Relaxed structures from a DFT study of S at the coincidence interface of Ir(111) with N-terminated WC-type TaN(0001)

They can include metastable forms and reference structures, such as a clean host or a free molecule. Learned potentials proposed many of the starting structures, and made any amorphous part.

A slab (Ir92N52STa39), relaxed in r2SCAN with the first 42 atoms held:
184
Lattice="10.8748 0 0 -5.4374 9.4178 0 0 0 33.91" pbc="T T F"
Ta 2.518 2.429 13.333
Ta 5.437 3.144 13.303
Ta 8.373 3.817 13.319
Ta 0.431 4.548 13.342
Ta 3.359 5.335 13.327
Ta 6.307 6.026 13.291
Ta -1.634 6.714 13.327
Ta -3.7 8.926 13.334
Ta 4.614 0.254 13.359
Ta 7.546 0.942 13.377
Ta -0.363 1.655 13.379
Ta 1.271 7.481 13.382
Ta 4.24 8.224 13.37
N 5.052 4.891 14.431
N -2.933 5.482 14.431
N 1.413 1.151 14.546
N 4.171 2.059 14.496
N 7.041 2.669 14.458
N -0.926 3.288 14.507
N 2.119 4.188 14.505
N -0.013 6.172 14.508
N 3.01 7.044 14.493
N 6.004 7.678 14.458
N -2.02 8.349 14.47
N 9.274 0.473 14.604
N 0.789 9.212 14.569
Ir 5.238 0.463 16.293
Ir -0.283 5.341 16.341
Ir 3.671 7.456 16.347
Ir 2.227 0.54 16.417
Ir 7.886 0.484 16.431
Ir 10.448 0.524 16.398
Ir 3.841 2.701 16.404
Ir 6.597 2.845 16.402
Ir -1.568 2.986 16.433
Ir 2.414 5.045 16.368
Ir 5.122 5.132 16.416
Ir -3.023 5.276 16.419
Ir 6.372 7.576 16.43
Ir -1.763 7.695 16.357
Ir 1.035 7.58 16.478
Ir 1.052 2.857 16.555
N 9.226 0.482 6.527
N 1.278 1.204 6.517
N 4.205 1.928 6.51
N 7.135 2.653 6.512
N -0.811 3.378 6.517
N 2.118 4.103 6.511
N 5.045 4.825 6.499
N -2.903 5.55 6.502
N 0.025 6.276 6.518
N 2.954 7.001 6.521
N 5.879 7.723 6.51
N -2.07 8.446 6.513
N 0.858 9.174 6.527
Ta 4.619 0.231 7.511
Ta 7.551 0.958 7.52
Ta -0.394 1.684 7.52
Ta 2.531 2.405 7.506
Ta 5.458 3.126 7.494
Ta 8.392 3.853 7.498
Ta 0.45 4.579 7.508
Ta 3.372 5.303 7.5
Ta 6.297 6.027 7.487
Ta -1.646 6.752 7.5
Ta 1.283 7.479 7.519
Ta 4.206 8.208 7.516
Ta -3.746 8.929 7.505
N 9.227 0.471 9.108
N 1.277 1.197 9.098
N 4.203 1.916 9.089
N 7.136 2.632 9.09
N -0.809 3.36 9.096
N 2.111 4.095 9.09
N 5.038 4.82 9.076
N -2.897 5.538 9.078
N 0.032 6.268 9.096
N 2.949 7.002 9.1
N 5.878 7.726 9.088
N -2.06 8.442 9.091
N 0.866 9.163 9.107
Ta 5.459 3.126 10.446
Ta 6.299 6.028 10.439
Ta 4.627 0.231 10.468
Ta 7.555 0.95 10.481
Ta -0.391 1.675 10.481
Ta 2.531 2.406 10.463
Ta 8.392 3.844 10.452
Ta 0.442 4.575 10.464
Ta 3.365 5.307 10.454
Ta -1.644 6.75 10.454
Ta 1.28 7.477 10.481
Ta 4.209 8.203 10.474
Ta -3.735 8.926 10.46
N 5.034 4.829 11.832
N -2.899 5.535 11.835
N 9.237 0.465 11.908
N 1.288 1.196 11.873
N 4.203 1.928 11.863
N 7.131 2.625 11.857
N -0.815 3.352 11.87
N 2.102 4.104 11.861
N 0.027 6.265 11.88
N 2.942 7.003 11.88
N 5.889 7.721 11.854
N -2.051 8.447 11.861
N 0.861 9.168 11.909
Ir 2.423 2.053 18.635
Ir 5.158 2.051 18.585
Ir 7.866 2.094 18.605
Ir 1.047 4.443 18.621
Ir 3.784 4.391 18.591
Ir 6.495 4.429 18.578
Ir -1.671 4.473 18.608
Ir 2.4 6.748 18.597
Ir -3.054 6.805 18.589
Ir -0.341 6.805 18.601
Ir 5.099 6.753 18.592
Ir -4.443 9.129 18.621
Ir -1.696 9.15 18.571
Ir 1.056 9.139 18.61
Ir 3.758 9.122 18.62
Ir -0.324 2.083 18.652
Ir 1.044 1.287 20.839
Ir 3.768 1.278 20.808
Ir 6.476 1.285 20.816
Ir 9.193 1.296 20.836
Ir 2.412 3.632 20.81
Ir 5.131 3.635 20.815
Ir 7.839 3.648 20.816
Ir -0.313 3.661 20.83
Ir -1.681 6.005 20.831
Ir 1.046 5.991 20.824
Ir 3.762 5.98 20.813
Ir 6.482 5.99 20.815
Ir -3.032 8.348 20.822
Ir 2.391 8.343 20.827
Ir 5.113 8.336 20.831
Ir -0.319 8.353 20.827
Ir 2.408 0.508 23.048
Ir 5.125 0.496 23.044
Ir 7.836 0.484 23.033
Ir 9.193 2.849 23.048
Ir 3.769 2.861 23.04
Ir 2.39 5.212 23.045
Ir 5.124 5.207 23.049
Ir 3.748 7.559 23.024
Ir 6.474 7.561 23.044
Ir 10.558 0.496 23.077
Ir 1.048 2.856 23.053
Ir 6.485 2.86 23.051
Ir -0.319 5.201 23.052
Ir 7.847 5.22 23.051
Ir -1.689 7.577 23.055
Ir 1.039 7.566 23.066
Ir -0.318 2.078 25.218
Ir 2.427 2.083 25.232
Ir 7.818 2.079 25.238
Ir -0.328 6.776 25.224
Ir 5.121 6.754 25.236
Ir -4.386 9.128 25.217
Ir 3.754 9.125 25.223
Ir 5.125 2.075 25.27
Ir 3.769 4.425 25.267
Ir 6.49 4.43 25.268
Ir -1.674 4.466 25.298
Ir 1.02 4.474 25.282
Ir -3 6.764 25.303
Ir 2.352 6.772 25.279
Ir -1.644 9.092 25.287
Ir 1.01 9.097 25.289
Ir 6.437 1.25 27.372
Ir 1.072 1.304 27.405
Ir 3.801 1.286 27.368
Ir 9.194 1.278 27.403
Ir -0.274 3.508 27.381
Ir 2.424 3.678 27.365
Ir 3.709 5.969 27.371
Ir 5.107 8.346 27.403
Ir 2.502 8.404 27.372
Ir -3.132 8.452 27.385
Ir 7.911 3.582 27.466
Ir 6.461 6.084 27.465
S 7.061 4.761 29.1

A slab (Ir92N52STa39), relaxed in r2SCAN with the first 42 atoms held:
184
Lattice="10.8748 0 0 -5.4374 9.4178 0 0 0 33.91" pbc="T T F"
Ta 2.518 2.429 13.333
Ta 5.437 3.144 13.303
Ta 8.373 3.817 13.319
Ta 0.431 4.548 13.342
Ta 3.359 5.335 13.327
Ta 6.307 6.026 13.291
Ta -1.634 6.714 13.327
Ta -3.7 8.926 13.334
Ta 4.614 0.254 13.359
Ta 7.546 0.942 13.377
Ta -0.363 1.655 13.379
Ta 1.271 7.481 13.382
Ta 4.24 8.224 13.37
N 5.052 4.891 14.431
N -2.933 5.482 14.431
N 1.413 1.151 14.546
N 4.171 2.059 14.496
N 7.041 2.669 14.458
N -0.926 3.288 14.507
N 2.119 4.188 14.505
N -0.013 6.172 14.508
N 3.01 7.044 14.493
N 6.004 7.678 14.458
N -2.02 8.349 14.47
N 9.274 0.473 14.604
N 0.789 9.212 14.569
Ir 5.238 0.463 16.293
Ir -0.283 5.341 16.341
Ir 3.671 7.456 16.347
Ir 2.227 0.54 16.417
Ir 7.886 0.484 16.431
Ir 10.448 0.524 16.398
Ir 3.841 2.701 16.404
Ir 6.597 2.845 16.402
Ir -1.568 2.986 16.433
Ir 2.414 5.045 16.368
Ir 5.122 5.132 16.416
Ir -3.023 5.276 16.419
Ir 6.372 7.576 16.43
Ir -1.763 7.695 16.357
Ir 1.035 7.58 16.478
Ir 1.052 2.857 16.555
N 9.226 0.483 6.527
N 1.278 1.205 6.517
N 4.205 1.928 6.51
N 7.135 2.653 6.512
N -0.811 3.379 6.517
N 2.118 4.103 6.511
N 5.044 4.825 6.499
N -2.903 5.549 6.502
N 0.025 6.276 6.518
N 2.954 7.001 6.521
N 5.879 7.722 6.51
N -2.07 8.447 6.513
N 0.858 9.174 6.527
Ta 4.619 0.231 7.511
Ta 7.551 0.958 7.52
Ta -0.394 1.684 7.52
Ta 2.531 2.405 7.506
Ta 5.458 3.126 7.494
Ta 8.392 3.853 7.498
Ta 0.45 4.579 7.508
Ta 3.373 5.303 7.5
Ta 6.297 6.027 7.487
Ta -1.647 6.752 7.499
Ta 1.284 7.479 7.519
Ta 4.206 8.209 7.516
Ta -3.747 8.929 7.505
N 9.227 0.471 9.108
N 1.277 1.196 9.098
N 4.204 1.915 9.088
N 7.136 2.632 9.09
N -0.809 3.36 9.096
N 2.112 4.094 9.09
N 5.038 4.82 9.076
N -2.897 5.538 9.078
N 0.032 6.268 9.096
N 2.949 7.003 9.1
N 5.878 7.726 9.088
N -2.06 8.442 9.091
N 0.866 9.162 9.107
Ta 5.459 3.126 10.446
Ta 6.299 6.028 10.439
Ta 4.627 0.231 10.468
Ta 7.555 0.95 10.481
Ta -0.391 1.675 10.481
Ta 2.531 2.406 10.462
Ta 8.392 3.844 10.452
Ta 0.442 4.574 10.464
Ta 3.365 5.307 10.454
Ta -1.644 6.749 10.454
Ta 1.28 7.476 10.481
Ta 4.209 8.203 10.474
Ta -3.735 8.926 10.46
N 5.034 4.829 11.832
N -2.899 5.535 11.835
N 9.237 0.465 11.908
N 1.288 1.196 11.873
N 4.203 1.928 11.863
N 7.131 2.625 11.857
N -0.815 3.352 11.87
N 2.102 4.104 11.861
N 0.027 6.265 11.88
N 2.942 7.003 11.88
N 5.889 7.721 11.853
N -2.052 8.447 11.861
N 0.861 9.168 11.909
Ir 2.423 2.053 18.637
Ir 5.156 2.051 18.584
Ir 7.867 2.094 18.602
Ir 1.044 4.445 18.621
Ir 3.782 4.391 18.59
Ir 6.495 4.429 18.58
Ir -1.67 4.476 18.607
Ir 2.401 6.745 18.59
Ir -3.052 6.805 18.59
Ir -0.34 6.808 18.605
Ir 5.098 6.753 18.591
Ir -4.44 9.128 18.625
Ir -1.695 9.148 18.572
Ir 1.053 9.141 18.606
Ir 3.758 9.123 18.62
Ir -0.324 2.085 18.655
Ir 1.047 1.288 20.843
Ir 3.769 1.277 20.808
Ir 6.479 1.278 20.81
Ir 9.192 1.293 20.839
Ir 2.41 3.636 20.808
Ir 5.128 3.634 20.811
Ir 7.839 3.647 20.811
Ir -0.311 3.66 20.828
Ir -1.68 6.007 20.834
Ir 1.047 5.996 20.831
Ir 3.755 5.986 20.811
Ir 6.479 5.994 20.813
Ir -3.034 8.349 20.827
Ir 2.399 8.346 20.811
Ir 5.106 8.337 20.83
Ir -0.317 8.35 20.841
Ir 2.404 0.512 23.049
Ir 5.128 0.495 23.044
Ir 7.838 0.49 23.048
Ir 9.196 2.845 23.031
Ir 3.765 2.865 23.036
Ir 6.479 2.858 23.031
Ir 2.386 5.218 23.049
Ir 5.12 5.204 23.033
Ir 3.758 7.551 23.043
Ir 10.559 0.493 23.075
Ir 1.048 2.859 23.051
Ir -0.319 5.211 23.062
Ir 7.839 5.216 23.051
Ir -1.686 7.578 23.061
Ir 1.037 7.565 23.076
Ir 6.484 7.557 23.057
Ir -0.313 2.074 25.228
Ir 2.418 2.088 25.241
Ir 7.825 2.065 25.225
Ir -1.662 4.399 25.224
Ir 5.122 6.762 25.24
Ir -4.384 9.142 25.232
Ir -1.648 9.15 25.248
Ir 3.755 9.117 25.225
Ir 5.126 2.084 25.258
Ir 3.756 4.427 25.254
Ir 6.463 4.407 25.276
Ir 1.021 4.471 25.296
Ir -3.002 6.753 25.298
Ir -0.326 6.806 25.316
Ir 2.342 6.774 25.298
Ir 1.021 9.102 25.297
S -1.611 6.697 27.294
Ir 1.071 1.325 27.413
Ir 3.822 1.33 27.374
Ir 6.439 1.303 27.373
Ir 9.191 1.286 27.412
Ir -0.341 3.537 27.378
Ir 7.809 3.631 27.375
Ir 2.436 3.684 27.374
Ir 3.764 5.936 27.382
Ir 6.389 5.903 27.4
Ir 5.136 8.336 27.408
Ir 2.511 8.409 27.385
Ir -3.111 8.451 27.419

A slab (Ir93N52STa39), relaxed in r2SCAN with the first 42 atoms held:
185
Lattice="10.8748 0 0 -5.4374 9.4178 0 0 0 33.91" pbc="T T F"
Ta 2.518 2.429 13.333
Ta 5.437 3.144 13.303
Ta 8.373 3.817 13.319
Ta 0.431 4.548 13.342
Ta 3.359 5.335 13.327
Ta 6.307 6.026 13.291
Ta -1.634 6.714 13.327
Ta -3.7 8.926 13.334
Ta 4.614 0.254 13.359
Ta 7.546 0.942 13.377
Ta -0.363 1.655 13.379
Ta 1.271 7.481 13.382
Ta 4.24 8.224 13.37
N 5.052 4.891 14.431
N -2.933 5.482 14.431
N 1.413 1.151 14.546
N 4.171 2.059 14.496
N 7.041 2.669 14.458
N -0.926 3.288 14.507
N 2.119 4.188 14.505
N -0.013 6.172 14.508
N 3.01 7.044 14.493
N 6.004 7.678 14.458
N -2.02 8.349 14.47
N 9.274 0.473 14.604
N 0.789 9.212 14.569
Ir 5.238 0.463 16.293
Ir -0.283 5.341 16.341
Ir 3.671 7.456 16.347
Ir 2.227 0.54 16.417
Ir 7.886 0.484 16.431
Ir 10.448 0.524 16.398
Ir 3.841 2.701 16.404
Ir 6.597 2.845 16.402
Ir -1.568 2.986 16.433
Ir 2.414 5.045 16.368
Ir 5.122 5.132 16.416
Ir -3.023 5.276 16.419
Ir 6.372 7.576 16.43
Ir -1.763 7.695 16.357
Ir 1.035 7.58 16.478
Ir 1.052 2.857 16.555
S 2.071 7.259 5.025
N 2.912 7.019 6.403
N 9.161 0.467 6.517
N 1.28 1.223 6.535
N 4.207 1.942 6.515
N 7.116 2.683 6.507
N -0.841 3.34 6.516
N 2.079 4.13 6.502
N 5.021 4.882 6.493
N -2.896 5.528 6.491
N -0.047 6.194 6.513
N 5.832 7.702 6.505
N -2.095 8.46 6.5
N 0.825 9.276 6.52
Ta 4.586 0.215 7.525
Ta 7.54 0.975 7.496
Ta -0.399 1.638 7.526
Ta 2.543 2.439 7.516
Ta 5.42 3.15 7.488
Ta 8.38 3.857 7.483
Ta 0.429 4.563 7.486
Ta 6.321 6.034 7.467
Ta -1.667 6.795 7.512
Ta 1.216 7.495 7.521
Ta -3.783 8.932 7.514
Ta 3.389 5.256 7.555
Ta 4.25 8.239 7.572
N 2.953 6.997 9.022
N 9.254 0.473 9.118
N 1.27 1.195 9.113
N 4.198 1.912 9.095
N 7.136 2.63 9.085
N -0.806 3.367 9.092
N 2.133 4.081 9.097
N 5.023 4.8 9.082
N -2.908 5.548 9.075
N 0.038 6.297 9.091
N 5.878 7.749 9.1
N -2.057 8.44 9.099
N 0.86 9.135 9.101
Ta 5.459 3.121 10.447
Ta 8.391 3.845 10.448
Ta 6.293 6.028 10.435
Ta 4.628 0.229 10.47
Ta 7.558 0.946 10.473
Ta -0.389 1.681 10.485
Ta 2.53 2.403 10.468
Ta 0.444 4.579 10.458
Ta 3.364 5.306 10.456
Ta -1.645 6.75 10.456
Ta 1.283 7.475 10.475
Ta 4.208 8.204 10.475
Ta -3.736 8.929 10.466
N 5.034 4.827 11.831
N -2.903 5.534 11.832
N 9.235 0.465 11.908
N 1.286 1.197 11.878
N 4.204 1.929 11.866
N 7.133 2.624 11.855
N -0.816 3.357 11.869
N 2.101 4.106 11.861
N 0.029 6.266 11.879
N 2.942 7.003 11.88
N 5.887 7.721 11.854
N -2.049 8.445 11.863
N 0.863 9.166 11.907
Ir 2.423 2.053 18.637
Ir 5.157 2.052 18.585
Ir 7.867 2.094 18.605
Ir 1.047 4.442 18.623
Ir 3.784 4.391 18.592
Ir 6.496 4.429 18.581
Ir -1.67 4.474 18.61
Ir 2.4 6.744 18.591
Ir -3.051 6.804 18.591
Ir -0.338 6.805 18.605
Ir 5.099 6.753 18.591
Ir -4.439 9.128 18.623
Ir -1.694 9.149 18.572
Ir 1.054 9.142 18.603
Ir 3.757 9.119 18.612
Ir -0.322 2.085 18.655
Ir 1.048 1.29 20.845
Ir 3.77 1.276 20.81
Ir 6.48 1.279 20.814
Ir 9.194 1.285 20.831
Ir 2.412 3.634 20.812
Ir 5.13 3.634 20.814
Ir 7.841 3.643 20.815
Ir -0.312 3.659 20.834
Ir -1.68 6.007 20.829
Ir 1.048 5.995 20.83
Ir 3.759 5.986 20.813
Ir 6.478 5.994 20.813
Ir -3.033 8.349 20.826
Ir 2.396 8.346 20.81
Ir 5.105 8.343 20.826
Ir -0.315 8.353 20.833
Ir 5.13 0.495 23.044
Ir 7.841 0.494 23.044
Ir 3.768 2.859 23.042
Ir 6.482 2.858 23.043
Ir 2.393 5.216 23.045
Ir 5.121 5.202 23.04
Ir 7.841 5.215 23.044
Ir 3.761 7.558 23.035
Ir 6.484 7.558 23.05
Ir 2.414 0.511 23.057
Ir 10.559 0.495 23.068
Ir 1.054 2.859 23.062
Ir 9.196 2.855 23.054
Ir -0.314 5.207 23.06
Ir -1.681 7.577 23.063
Ir 1.039 7.566 23.068
Ir -0.301 2.072 25.234
Ir 7.817 2.061 25.238
Ir -1.662 4.434 25.235
Ir -3.017 6.79 25.241
Ir 5.104 6.761 25.236
Ir -4.382 9.145 25.234
Ir 3.758 9.127 25.225
Ir 2.423 2.081 25.254
Ir 5.123 2.074 25.272
Ir 3.766 4.424 25.27
Ir 6.449 4.406 25.276
Ir 1.038 4.47 25.286
Ir -0.315 6.783 25.293
Ir 2.349 6.776 25.285
Ir -1.637 9.113 25.291
Ir 1.012 9.091 25.295
Ir 1.075 1.305 27.417
Ir 3.799 1.291 27.379
Ir 6.442 1.277 27.384
Ir 9.207 1.298 27.416
Ir -0.347 3.606 27.392
Ir 7.856 3.605 27.386
Ir 2.425 3.673 27.376
Ir -1.806 5.92 27.381
Ir 3.736 5.96 27.381
Ir 6.457 6.026 27.386
Ir -3.083 8.338 27.395
Ir 5.133 8.347 27.414
Ir 2.518 8.414 27.384

A slab (Ir93N52STa39), relaxed in r2SCAN with the first 42 atoms held:
185
Lattice="10.8748 0 0 -5.4374 9.4178 0 0 0 33.91" pbc="T T F"
Ta 2.518 2.429 13.333
Ta 5.437 3.144 13.303
Ta 8.373 3.817 13.319
Ta 0.431 4.548 13.342
Ta 3.359 5.335 13.327
Ta 6.307 6.026 13.291
Ta -1.634 6.714 13.327
Ta -3.7 8.926 13.334
Ta 4.614 0.254 13.359
Ta 7.546 0.942 13.377
Ta -0.363 1.655 13.379
Ta 1.271 7.481 13.382
Ta 4.24 8.224 13.37
N 5.052 4.891 14.431
N -2.933 5.482 14.431
N 1.413 1.151 14.546
N 4.171 2.059 14.496
N 7.041 2.669 14.458
N -0.926 3.288 14.507
N 2.119 4.188 14.505
N -0.013 6.172 14.508
N 3.01 7.044 14.493
N 6.004 7.678 14.458
N -2.02 8.349 14.47
N 9.274 0.473 14.604
N 0.789 9.212 14.569
Ir 5.238 0.463 16.293
Ir -0.283 5.341 16.341
Ir 3.671 7.456 16.347
Ir 2.227 0.54 16.417
Ir 7.886 0.484 16.431
Ir 10.448 0.524 16.398
Ir 3.841 2.701 16.404
Ir 6.597 2.845 16.402
Ir -1.568 2.986 16.433
Ir 2.414 5.045 16.368
Ir 5.122 5.132 16.416
Ir -3.023 5.276 16.419
Ir 6.372 7.576 16.43
Ir -1.763 7.695 16.357
Ir 1.035 7.58 16.478
Ir 1.052 2.857 16.555
S 7.981 1.367 5.29
N 9.083 0.63 6.368
N 7.267 2.489 6.358
N 1.286 1.202 6.517
N 4.208 1.873 6.477
N -0.91 3.297 6.503
N 2.074 4.135 6.528
N 5.066 4.797 6.482
N -2.935 5.547 6.493
N -0.022 6.244 6.515
N 2.889 6.997 6.486
N 5.863 7.762 6.477
N -2.101 8.422 6.49
N 0.766 9.072 6.551
Ta 4.595 0.247 7.486
Ta -0.335 1.689 7.546
Ta 2.552 2.464 7.507
Ta 5.423 3.128 7.516
Ta 8.373 3.911 7.529
Ta 0.386 4.522 7.497
Ta 3.41 5.3 7.521
Ta 6.24 6.037 7.466
Ta -1.67 6.731 7.48
Ta 1.287 7.442 7.497
Ta 4.195 8.16 7.521
Ta -3.763 8.93 7.469
Ta 7.493 0.893 7.694
N 9.214 0.468 9.048
N 7.133 2.63 9.035
N 1.265 1.213 9.108
N 4.202 1.943 9.088
N -0.787 3.378 9.102
N 2.126 4.083 9.107
N 5.027 4.808 9.084
N -2.875 5.534 9.086
N 0.04 6.268 9.094
N 2.973 6.992 9.094
N 5.853 7.708 9.079
N -2.066 8.449 9.075
N 0.883 9.183 9.151
Ta 5.458 3.13 10.443
Ta 6.302 6.024 10.433
Ta -1.64 6.753 10.449
Ta -3.742 8.927 10.449
Ta 4.624 0.234 10.465
Ta 7.559 0.953 10.506
Ta -0.391 1.677 10.478
Ta 2.53 2.406 10.465
Ta 8.396 3.846 10.451
Ta 0.448 4.577 10.464
Ta 3.365 5.304 10.458
Ta 1.282 7.476 10.48
Ta 4.21 8.199 10.465
N 5.037 4.829 11.831
N -2.895 5.537 11.832
N 5.89 7.72 11.847
N 9.241 0.463 11.91
N 1.286 1.193 11.873
N 4.205 1.927 11.862
N 7.13 2.631 11.861
N -0.815 3.351 11.87
N 2.102 4.102 11.865
N 0.026 6.267 11.88
N 2.943 7.006 11.88
N -2.055 8.448 11.856
N 0.856 9.164 11.914
Ir 2.422 2.054 18.637
Ir 5.156 2.052 18.586
Ir 7.866 2.094 18.606
Ir 1.046 4.442 18.623
Ir 3.783 4.392 18.592
Ir 6.495 4.429 18.581
Ir -1.67 4.474 18.61
Ir 2.4 6.744 18.591
Ir -3.052 6.805 18.591
Ir -0.339 6.806 18.605
Ir 5.098 6.754 18.591
Ir -4.44 9.128 18.623
Ir -1.695 9.15 18.572
Ir 1.053 9.143 18.603
Ir 3.756 9.12 18.612
Ir -0.323 2.086 18.655
Ir 1.047 1.291 20.845
Ir 3.768 1.277 20.81
Ir 6.478 1.28 20.814
Ir 9.192 1.285 20.831
Ir 2.411 3.635 20.812
Ir 5.129 3.635 20.814
Ir 7.839 3.644 20.815
Ir -0.313 3.66 20.834
Ir -1.681 6.008 20.829
Ir 1.046 5.995 20.83
Ir 3.757 5.987 20.812
Ir 6.476 5.995 20.813
Ir 2.395 8.347 20.81
Ir 5.104 8.344 20.826
Ir -3.034 8.35 20.826
Ir -0.316 8.354 20.833
Ir 5.128 0.496 23.044
Ir 7.84 0.495 23.044
Ir 3.766 2.86 23.042
Ir 6.48 2.859 23.043
Ir 2.391 5.217 23.045
Ir 5.12 5.204 23.041
Ir 7.839 5.216 23.044
Ir 3.76 7.559 23.035
Ir 6.482 7.56 23.05
Ir 2.412 0.512 23.057
Ir 10.557 0.496 23.068
Ir 1.052 2.86 23.061
Ir 9.194 2.856 23.054
Ir -0.316 5.208 23.06
Ir -1.683 7.578 23.063
Ir 1.037 7.567 23.068
Ir -0.303 2.073 25.234
Ir 7.815 2.062 25.238
Ir -1.664 4.435 25.235
Ir -3.02 6.792 25.241
Ir 5.102 6.762 25.236
Ir -4.384 9.147 25.234
Ir 3.756 9.128 25.225
Ir 2.421 2.082 25.254
Ir 5.121 2.075 25.272
Ir 3.764 4.426 25.27
Ir 6.447 4.407 25.276
Ir 1.036 4.472 25.287
Ir -0.317 6.784 25.293
Ir 2.347 6.777 25.285
Ir -1.64 9.114 25.291
Ir 1.01 9.092 25.295
Ir 1.072 1.307 27.417
Ir 3.796 1.293 27.379
Ir 6.44 1.278 27.384
Ir 9.204 1.299 27.416
Ir -0.35 3.608 27.392
Ir 7.853 3.606 27.386
Ir 2.423 3.675 27.376
Ir -1.808 5.921 27.382
Ir 3.733 5.961 27.381
Ir 6.454 6.027 27.386
Ir -3.086 8.339 27.395
Ir 5.13 8.348 27.414
Ir 2.515 8.415 27.384

A slab (Ir93N52STa39), relaxed in r2SCAN with the first 42 atoms held:
185
Lattice="10.8748 0 0 -5.4374 9.4178 0 0 0 33.91" pbc="T T F"
Ta 2.518 2.429 13.333
Ta 5.437 3.144 13.303
Ta 8.373 3.817 13.319
Ta 0.431 4.548 13.342
Ta 3.359 5.335 13.327
Ta 6.307 6.026 13.291
Ta -1.634 6.714 13.327
Ta -3.7 8.926 13.334
Ta 4.614 0.254 13.359
Ta 7.546 0.942 13.377
Ta -0.363 1.655 13.379
Ta 1.271 7.481 13.382
Ta 4.24 8.224 13.37
N 5.052 4.891 14.431
N -2.933 5.482 14.431
N 1.413 1.151 14.546
N 4.171 2.059 14.496
N 7.041 2.669 14.458
N -0.926 3.288 14.507
N 2.119 4.188 14.505
N -0.013 6.172 14.508
N 3.01 7.044 14.493
N 6.004 7.678 14.458
N -2.02 8.349 14.47
N 9.274 0.473 14.604
N 0.789 9.212 14.569
Ir 5.238 0.463 16.293
Ir -0.283 5.341 16.341
Ir 3.671 7.456 16.347
Ir 2.227 0.54 16.417
Ir 7.886 0.484 16.431
Ir 10.448 0.524 16.398
Ir 3.841 2.701 16.404
Ir 6.597 2.845 16.402
Ir -1.568 2.986 16.433
Ir 2.414 5.045 16.368
Ir 5.122 5.132 16.416
Ir -3.023 5.276 16.419
Ir 6.372 7.576 16.43
Ir -1.763 7.695 16.357
Ir 1.035 7.58 16.478
Ir 1.052 2.857 16.555
S 6.298 6.042 3.462
Ta 6.296 6.019 5.633
N 4.98 4.748 6.368
N -2.829 5.516 6.382
N 5.85 7.774 6.4
N 4.222 1.912 6.546
N 7.097 2.686 6.529
N 3.005 6.989 6.537
N -2.094 8.388 6.532
N 9.204 0.442 6.567
N 1.283 1.129 6.567
N -0.867 3.393 6.565
N 2.163 4.117 6.558
N 0.01 6.283 6.557
N 0.859 9.157 6.574
Ta 4.578 0.205 7.507
Ta 7.554 1.003 7.521
Ta 5.411 3.163 7.499
Ta 8.376 3.901 7.527
Ta 3.431 5.283 7.513
Ta -1.669 6.682 7.506
Ta 1.318 7.444 7.516
Ta 4.263 8.221 7.538
Ta -3.798 8.871 7.53
Ta -0.39 1.728 7.565
Ta 2.476 2.376 7.553
Ta 0.492 4.537 7.554
N 9.222 0.503 9.127
N 1.269 1.232 9.136
N 4.178 1.893 9.104
N 7.145 2.623 9.097
N -0.776 3.346 9.135
N 2.082 4.071 9.127
N 4.929 4.713 9.084
N -2.75 5.497 9.091
N 0.066 6.257 9.114
N 2.942 7.007 9.104
N 5.842 7.868 9.108
N -2.057 8.45 9.095
N 0.865 9.163 9.118
Ta 6.299 6.027 10.308
Ta 5.446 3.12 10.444
Ta 4.627 0.227 10.476
Ta 7.552 0.951 10.49
Ta -0.393 1.682 10.507
Ta 2.526 2.4 10.488
Ta 8.404 3.846 10.458
Ta 0.45 4.573 10.49
Ta 3.363 5.295 10.456
Ta -1.632 6.74 10.453
Ta 1.283 7.479 10.489
Ta 4.211 8.216 10.477
Ta -3.743 8.935 10.466
N 5.045 4.834 11.812
N -2.911 5.541 11.817
N 5.89 7.709 11.838
N 9.232 0.463 11.919
N 1.286 1.192 11.889
N 4.208 1.925 11.873
N 7.129 2.623 11.867
N -0.817 3.355 11.886
N 2.108 4.105 11.876
N 0.028 6.27 11.89
N 2.941 7.005 11.891
N -2.049 8.446 11.871
N 0.861 9.167 11.914
Ir 2.422 2.053 18.638
Ir 5.157 2.052 18.586
Ir 7.867 2.094 18.606
Ir 1.046 4.442 18.623
Ir 3.784 4.391 18.592
Ir 6.495 4.429 18.582
Ir -1.67 4.474 18.61
Ir 2.4 6.744 18.591
Ir -3.052 6.805 18.592
Ir -0.338 6.806 18.605
Ir 5.099 6.754 18.592
Ir -4.44 9.128 18.623
Ir -1.695 9.15 18.572
Ir 1.053 9.143 18.603
Ir 3.757 9.119 18.611
Ir -0.323 2.085 18.654
Ir 1.047 1.291 20.845
Ir 3.769 1.277 20.811
Ir 6.478 1.28 20.815
Ir 9.193 1.285 20.831
Ir 2.411 3.635 20.812
Ir 5.129 3.635 20.814
Ir 7.84 3.643 20.815
Ir -0.313 3.66 20.834
Ir -1.681 6.007 20.829
Ir 1.047 5.995 20.83
Ir 3.757 5.987 20.813
Ir 6.477 5.995 20.813
Ir -3.034 8.35 20.826
Ir 2.395 8.347 20.81
Ir 5.104 8.344 20.826
Ir -0.316 8.353 20.833
Ir 5.129 0.495 23.044
Ir 7.84 0.494 23.044
Ir 3.767 2.86 23.042
Ir 6.48 2.859 23.043
Ir 2.392 5.216 23.045
Ir 5.12 5.203 23.04
Ir 7.84 5.215 23.044
Ir 3.76 7.559 23.035
Ir 6.483 7.559 23.05
Ir 2.413 0.512 23.057
Ir 10.558 0.496 23.068
Ir 1.052 2.859 23.062
Ir 9.195 2.856 23.054
Ir -0.315 5.207 23.06
Ir -1.683 7.578 23.063
Ir 1.038 7.566 23.068
Ir -0.302 2.073 25.234
Ir 7.816 2.061 25.238
Ir -1.663 4.435 25.235
Ir -3.019 6.791 25.241
Ir 5.103 6.762 25.236
Ir -4.383 9.146 25.234
Ir 3.757 9.128 25.225
Ir 2.421 2.081 25.254
Ir 5.122 2.075 25.272
Ir 3.765 4.425 25.27
Ir 6.448 4.407 25.276
Ir 1.037 4.471 25.287
Ir -0.316 6.784 25.293
Ir 2.348 6.777 25.285
Ir -1.639 9.114 25.291
Ir 1.011 9.092 25.296
Ir 1.073 1.306 27.417
Ir 3.797 1.292 27.379
Ir 6.441 1.278 27.384
Ir 9.206 1.298 27.416
Ir -0.349 3.607 27.392
Ir 7.854 3.606 27.386
Ir 2.424 3.674 27.376
Ir -1.807 5.921 27.381
Ir 3.735 5.96 27.381
Ir 6.456 6.026 27.386
Ir -3.084 8.338 27.395
Ir 5.131 8.348 27.414
Ir 2.516 8.415 27.384
